{"formula": "Hf2Ti4CN5", "sg": "P3m1, No. 156", "xc": "PBEsol", "remark": "without LO-TO splitting", "ω_max(Γ) [1/cm]": 660}
{"formula": "KTlI2", "sg": "R3m, No. 160", "xc": "r2SCAN", "remark": "without LO-TO splitting", "ω_max(Γ) [1/cm]": 110}